First-principles data

Task: estimate the LC-ωPBE result for MgTiSiO5 in P1.
Answer: theoretical max. energy gap near EF 9.997 eV and theoretical HOMO-LUMO gap 9.997 eV